Fe2Si2Tm (I4/mmm) by DFT-r2SCAN => E_form -0.59 eV/atom